DFT results

Hf3NbCN3 in Pmm2; r2SCAN meta-GGA; enthalpy of formation: -1.59 eV per atom
tetragonal CuOSeY in P4/nmm; DFT (PBEsol); enthalpy of formation: -2.02 eV per atom